Computed values

We ran transition-state theory on r2SCAN+rVV10 (no better than guessing on published processes) on the initial uptake of RuO4 after the inhibitor pivalic acid (100 Pa; a full layer wherever it stays) on bare Cu(111) versus methylated amorphous SiO₂ (a model of SiOCH), with 2.8 Si-CH₃ and 1.4 OH per nm² (precursor pressure of 10 Pa) (remark: this method missed its lab check on sticking probabilities; first steps on ideal surfaces, not a film's selectivity; one patch of a glass that a learned potential made; the slab may have a lower form; this approach missed its lab check on selectivity; uptake on Cu(111) is rough; uptake on SiOCH may be too low) and found that its log10 of the ratio of the uptake rate on Cu(111) to that on SiOCH at 150 °C is 13.2, its log10 of the ratio of the uptake rate on Cu(111) to that on SiOCH at 250 °C is 11.5 and its log10 of the ratio of the uptake rate on Cu(111) to that on SiOCH at 350 °C is 8.9.